HSE06 predicts that CaTlRb₂Cl₅ in P4/mmm has a calculated E_g (direct) of 4.52 eV, a calculated band-gap energy (incl. SOC) of 4.25 eV and a calculated minimum vertical band gap in the presence of SOC of 4.25 eV.
r2SCAN+rVV10 predicts that sulfur dioxide (SO₂) in Aea2 has a d_NN(S–O) of 1.44 Å.
r2SCAN predicts that LaRu4P4 in P4/mmm has an unscreened Drude plasma energy of 2.88 eV, a smallest principal Drude plasma energy ħω_p of 2.49 eV, an energy of the lowest plasmon mode of 17.49 eV, an absorptance averaged over the solar spectrum in the opaque limit of 50 %, a luminous transmittance T_lum for a 10 nm thin film of 26 % and a hyperbolic bandwidth of 0.00 eV.
r2SCAN gives CaSrGeS₄ in P2₁/m a d_NN(Ge–S) of 2.18 Å, a d_NN(Ca–S) of 2.85 Å and a d_NN(Sr–S) of 2.97 Å.